We ran HSE06 on CaGa2N2 (P63/mmc) and found that its assured p-type complexity factor at the HSE06 level is 2.4, its assured DOS mass m_d* for holes from HSE06 is 0.72 mₑ, its minimum direct CB1–CB2 splitting near the CBM (HSE06, up to 5 eV) is 1.13 eV and its HSE06 mean effective mass m* of the heavier charge carrier is 0.41 mₑ. We ran r2SCAN on hexagonal KLiWO4 (P6_3, #173) and found that its volume is 17.4 Å^3/atom. We ran r²SCAN+rVV10 on rhombohedral BaCaO2 (R-3m, #166) and found that its formation energy is -2.96 eV per atom. When orthorhombic Mg2AlSbTe2 (Imm2, #44) is calculated with r²SCAN+rVV10, the volume is 32.0 Å^3/atom.